When cadmium mercury telluride (CdHg2Te3) (space group Cmc21, #36) is calculated with DFT (PBEsol), the formation energy from the elements is -0.22 eV/atom.
We ran DFT-LDA on indium aluminum phosphide (In2AlP3) (space group Cm, #8) and found that its formation energy from the elements is -0.07 eV/atom.
When cadmium indium gallium telluride (CdInGaTe4) (space group I-4, #82) is calculated with HSE06 hybrid DFT, the formation energy from the elements is -0.50 eV/atom.
When In2SiS (space group R-3m, #166) is calculated with HSE06 hybrid DFT, the formation energy from the elements is 0.00 eV/atom.
We ran vdW-DF3-opt2 on BiSbTe2I2 (space group Pm, #6) and found that its formation energy from the elements is -0.45 eV/atom.
We ran r2SCAN meta-GGA on Cu3PSe4 (space group P-43m, #215) and found that its formation energy from the elements is -0.17 eV/atom.
When InGeTe2 (space group R-3m) is calculated with optB86b-vdW, the formation energy from the elements is -0.20 eV/atom.
When ScPdAuZn intermetallic (space group F-43m, #216) is calculated with HSE06 hybrid DFT, the formation energy from the elements is -0.78 eV/atom.
When Ga4N2AsSb (space group Pmm2, #25) is calculated with DFT-LDA (remark: doubtful: it includes the strain energy of another functional's geometry), the formation energy from the elements is -0.07 eV/atom.
We ran r2SCAN meta-GGA on YLiO2 (space group P63/mmc) and found that its formation energy from the elements is -3.07 eV/atom.
We ran mBEEF on YCuAl5 intermetallic (space group P4/mmm, #123) and found that its formation energy from the elements is -0.31 eV/atom.
When neodymium barium nitride (Nd3BaN) (space group Pm-3m, #221) is calculated with PET-OMat-S (machine-learned potential), the formation energy from the elements is -0.27 eV/atom.